Computed values

With binary-encounter-Bethe (BEB) theory on Hartree-Fock orbitals with an ωB97M-V threshold, we obtain for gaseous NCl3 (name: nitrogen trichloride) (remark: not checked against measurements) an electron-impact total ionization cross section (TICS) at 100 eV of 10.4 Å², an electron-impact total ionization cross section (TICS) at 200 eV of 8.19 Å², an electron-impact total ionization cross section (TICS) at 500 eV of 4.77 Å² and an electron-impact total ionization cross section (TICS) at 1000 eV of 2.88 Å².

With binary-encounter-Bethe (BEB) theory on Hartree-Fock orbitals with an ωB97M-V threshold, we obtain for gaseous SnCl3(NSi2H6) (name: trichloro(disilylamido)tin) (remark: not checked against measurements) an electron-impact total ionization cross section (TICS) at 100 eV of 20.3 Å², an electron-impact total ionization cross section (TICS) at 200 eV of 15.6 Å², an electron-impact total ionization cross section (TICS) at 500 eV of 8.87 Å² and an electron-impact total ionization cross section (TICS) at 1000 eV of 5.31 Å².

With binary-encounter-Bethe (BEB) theory on Hartree-Fock orbitals with an ωB97M-V threshold, we obtain for gaseous BMeCl2 (name: dichloro(methyl)borane) (remark: not checked against measurements) an electron-impact total ionization cross section (TICS) at 100 eV of 10.2 Å², an electron-impact total ionization cross section (TICS) at 200 eV of 7.94 Å², an electron-impact total ionization cross section (TICS) at 500 eV of 4.59 Å² and an electron-impact total ionization cross section (TICS) at 1000 eV of 2.76 Å².

Calculations on gaseous SnF2Cl (name: chlorodifluorotin) with binary-encounter-Bethe (BEB) theory on Hartree-Fock orbitals with an ωB97M-V threshold (remark: not checked against measurements) yield an electron-impact total ionization cross section (TICS) at 100 eV of 7.64 Å², an electron-impact total ionization cross section (TICS) at 200 eV of 6.41 Å², an electron-impact total ionization cross section (TICS) at 500 eV of 3.95 Å² and an electron-impact total ionization cross section (TICS) at 1000 eV of 2.44 Å².

With binary-encounter-Bethe (BEB) theory on Hartree-Fock orbitals with an ωB97M-V threshold, we obtain for gaseous NHMe (name: methylaminyl radical) (remark: not checked against measurements; its ionization threshold is unsure) an electron-impact total ionization cross section (TICS) at 100 eV of 4.89 Å², an electron-impact total ionization cross section (TICS) at 200 eV of 3.97 Å², an electron-impact total ionization cross section (TICS) at 500 eV of 2.36 Å² and an electron-impact total ionization cross section (TICS) at 1000 eV of 1.44 Å².

With binary-encounter-Bethe (BEB) theory on Hartree-Fock orbitals with an ωB97M-V threshold, we obtain for gaseous SiF3(OtBu) (name: (tert-butoxy)trifluorosilane) (remark: not checked against measurements) an electron-impact total ionization cross section (TICS) at 100 eV of 15.5 Å², an electron-impact total ionization cross section (TICS) at 200 eV of 13.3 Å², an electron-impact total ionization cross section (TICS) at 500 eV of 8.29 Å² and an electron-impact total ionization cross section (TICS) at 1000 eV of 5.16 Å².

With binary-encounter-Bethe (BEB) theory on Hartree-Fock orbitals with an ωB97M-V threshold, we obtain for gaseous GeHMe2Cl (name: chlorodimethylgermane) (remark: not checked against measurements) an electron-impact total ionization cross section (TICS) at 100 eV of 12.0 Å², an electron-impact total ionization cross section (TICS) at 200 eV of 9.25 Å², an electron-impact total ionization cross section (TICS) at 500 eV of 5.28 Å² and an electron-impact total ionization cross section (TICS) at 1000 eV of 3.17 Å².

Calculations on gaseous CF2Br2 (name: dibromodifluoromethane) with binary-encounter-Bethe (BEB) theory on Hartree-Fock orbitals with an ωB97M-V threshold (remark: not checked against measurements) yield an electron-impact total ionization cross section (TICS) at 100 eV of 10.1 Å², an electron-impact total ionization cross section (TICS) at 200 eV of 8.28 Å², an electron-impact total ionization cross section (TICS) at 500 eV of 5.01 Å² and an electron-impact total ionization cross section (TICS) at 1000 eV of 3.08 Å².

Calculations on gaseous NiCl2(C2H4) (name: dichloro(ethylene)nickel) with binary-encounter-Bethe (BEB) theory on Hartree-Fock orbitals with an ωB97M-V threshold (remark: not checked against measurements; Hartree-Fock's electronic state may differ from DFT's) yield an electron-impact total ionization cross section (TICS) at 100 eV of 13.3 Å², an electron-impact total ionization cross section (TICS) at 200 eV of 10.8 Å², an electron-impact total ionization cross section (TICS) at 500 eV of 6.53 Å² and an electron-impact total ionization cross section (TICS) at 1000 eV of 4.04 Å².

Calculations on gaseous W(vinyl)Cl5 (name: pentachloro(vinyl)tungsten) with binary-encounter-Bethe (BEB) theory on Hartree-Fock orbitals with an ωB97M-V threshold (remark: not checked against measurements; Hartree-Fock's electronic state may differ from DFT's) yield an electron-impact total ionization cross section (TICS) at 100 eV of 22.6 Å², an electron-impact total ionization cross section (TICS) at 200 eV of 17.7 Å², an electron-impact total ionization cross section (TICS) at 500 eV of 10.3 Å² and an electron-impact total ionization cross section (TICS) at 1000 eV of 6.22 Å².

With binary-encounter-Bethe (BEB) theory on Hartree-Fock orbitals with an ωB97M-V threshold, we obtain for gaseous GeCl2(NH2)2 (name: diaminodichlorogermane) (remark: not checked against measurements) an electron-impact total ionization cross section (TICS) at 100 eV of 13.5 Å², an electron-impact total ionization cross section (TICS) at 200 eV of 10.6 Å², an electron-impact total ionization cross section (TICS) at 500 eV of 6.18 Å² and an electron-impact total ionization cross section (TICS) at 1000 eV of 3.72 Å².

With binary-encounter-Bethe (BEB) theory on Hartree-Fock orbitals with an ωB97M-V threshold, we obtain for gaseous Ge(CH2SiMe3)Cl3 (name: trichloro(trimethylsilylmethyl)germane) (remark: not checked against measurements) an electron-impact total ionization cross section (TICS) at 100 eV of 24.6 Å², an electron-impact total ionization cross section (TICS) at 200 eV of 19.1 Å², an electron-impact total ionization cross section (TICS) at 500 eV of 11.0 Å² and an electron-impact total ionization cross section (TICS) at 1000 eV of 6.60 Å².

With binary-encounter-Bethe (BEB) theory on Hartree-Fock orbitals with an ωB97M-V threshold, we obtain for gaseous V(O)H3 (name: trihydridooxovanadium) (remark: not checked against measurements; Hartree-Fock's electronic state may differ from DFT's) an electron-impact total ionization cross section (TICS) at 100 eV of 5.91 Å², an electron-impact total ionization cross section (TICS) at 200 eV of 4.93 Å², an electron-impact total ionization cross section (TICS) at 500 eV of 3.04 Å² and an electron-impact total ionization cross section (TICS) at 1000 eV of 1.88 Å².

With binary-encounter-Bethe (BEB) theory on Hartree-Fock orbitals with an ωB97M-V threshold, we obtain for gaseous RuO2F (name: fluorodioxoruthenium) (remark: not checked against measurements; its ionization threshold is unsure; Hartree-Fock's electronic state may differ from DFT's) an electron-impact total ionization cross section (TICS) at 100 eV of 7.16 Å², an electron-impact total ionization cross section (TICS) at 200 eV of 6.49 Å², an electron-impact total ionization cross section (TICS) at 500 eV of 4.25 Å² and an electron-impact total ionization cross section (TICS) at 1000 eV of 2.69 Å².

Calculations on gaseous PCl5 (name: phosphorus pentachloride) with binary-encounter-Bethe (BEB) theory on Hartree-Fock orbitals with an ωB97M-V threshold (remark: not checked against measurements) yield an electron-impact total ionization cross section (TICS) at 100 eV of 17.0 Å², an electron-impact total ionization cross section (TICS) at 200 eV of 13.2 Å², an electron-impact total ionization cross section (TICS) at 500 eV of 7.60 Å² and an electron-impact total ionization cross section (TICS) at 1000 eV of 4.56 Å².

Calculations on gaseous AlCl3(CO) (name: carbonyltrichloroaluminium) with binary-encounter-Bethe (BEB) theory on Hartree-Fock orbitals with an ωB97M-V threshold (remark: not checked against measurements) yield an electron-impact total ionization cross section (TICS) at 100 eV of 13.3 Å², an electron-impact total ionization cross section (TICS) at 200 eV of 10.5 Å², an electron-impact total ionization cross section (TICS) at 500 eV of 6.11 Å² and an electron-impact total ionization cross section (TICS) at 1000 eV of 3.69 Å².

Calculations on gaseous RuFCl (name: chlorofluororuthenium) with binary-encounter-Bethe (BEB) theory on Hartree-Fock orbitals with an ωB97M-V threshold (remark: not checked against measurements; Hartree-Fock's electronic state may differ from DFT's) yield an electron-impact total ionization cross section (TICS) at 100 eV of 8.25 Å², an electron-impact total ionization cross section (TICS) at 200 eV of 6.94 Å², an electron-impact total ionization cross section (TICS) at 500 eV of 4.29 Å² and an electron-impact total ionization cross section (TICS) at 1000 eV of 2.66 Å².

With binary-encounter-Bethe (BEB) theory on Hartree-Fock orbitals with an ωB97M-V threshold, we obtain for gaseous SiMe4 (name: tetramethylsilane) (remark: not checked against measurements) an electron-impact total ionization cross section (TICS) at 100 eV of 14.9 Å², an electron-impact total ionization cross section (TICS) at 200 eV of 11.5 Å², an electron-impact total ionization cross section (TICS) at 500 eV of 6.63 Å² and an electron-impact total ionization cross section (TICS) at 1000 eV of 3.98 Å².

Calculations on gaseous SnMe3(O2CH) (name: (formato)trimethyltin) with binary-encounter-Bethe (BEB) theory on Hartree-Fock orbitals with an ωB97M-V threshold (remark: not checked against measurements) yield an electron-impact total ionization cross section (TICS) at 100 eV of 16.3 Å², an electron-impact total ionization cross section (TICS) at 200 eV of 13.1 Å², an electron-impact total ionization cross section (TICS) at 500 eV of 7.75 Å² and an electron-impact total ionization cross section (TICS) at 1000 eV of 4.72 Å².

Calculations on gaseous RuO2Br (name: bromodioxoruthenium) with binary-encounter-Bethe (BEB) theory on Hartree-Fock orbitals with an ωB97M-V threshold (remark: not checked against measurements; Hartree-Fock's electronic state may differ from DFT's) yield an electron-impact total ionization cross section (TICS) at 100 eV of 9.93 Å², an electron-impact total ionization cross section (TICS) at 200 eV of 8.26 Å², an electron-impact total ionization cross section (TICS) at 500 eV of 5.06 Å² and an electron-impact total ionization cross section (TICS) at 1000 eV of 3.12 Å².

Calculations on gaseous InF3(thf) (name: trifluoro(tetrahydrofuran)indium) with binary-encounter-Bethe (BEB) theory on Hartree-Fock orbitals with an ωB97M-V threshold (remark: not checked against measurements) yield an electron-impact total ionization cross section (TICS) at 100 eV of 16.2 Å², an electron-impact total ionization cross section (TICS) at 200 eV of 14.3 Å², an electron-impact total ionization cross section (TICS) at 500 eV of 9.17 Å² and an electron-impact total ionization cross section (TICS) at 1000 eV of 5.77 Å².

Calculations on gaseous PFBr2 (name: dibromofluorophosphine) with binary-encounter-Bethe (BEB) theory on Hartree-Fock orbitals with an ωB97M-V threshold (remark: not checked against measurements) yield an electron-impact total ionization cross section (TICS) at 100 eV of 10.7 Å², an electron-impact total ionization cross section (TICS) at 200 eV of 8.35 Å², an electron-impact total ionization cross section (TICS) at 500 eV of 4.84 Å² and an electron-impact total ionization cross section (TICS) at 1000 eV of 2.92 Å².

Calculations on gaseous Si(iPr)Cl3 (name: trichloro(isopropyl)silane) with binary-encounter-Bethe (BEB) theory on Hartree-Fock orbitals with an ωB97M-V threshold (remark: not checked against measurements) yield an electron-impact total ionization cross section (TICS) at 100 eV of 18.5 Å², an electron-impact total ionization cross section (TICS) at 200 eV of 14.5 Å², an electron-impact total ionization cross section (TICS) at 500 eV of 8.38 Å² and an electron-impact total ionization cross section (TICS) at 1000 eV of 5.04 Å².

With binary-encounter-Bethe (BEB) theory on Hartree-Fock orbitals with an ωB97M-V threshold, we obtain for gaseous Ge(O)H2 (name: dihydridooxogermanium) (remark: not checked against measurements) an electron-impact total ionization cross section (TICS) at 100 eV of 5.79 Å², an electron-impact total ionization cross section (TICS) at 200 eV of 4.57 Å², an electron-impact total ionization cross section (TICS) at 500 eV of 2.67 Å² and an electron-impact total ionization cross section (TICS) at 1000 eV of 1.62 Å².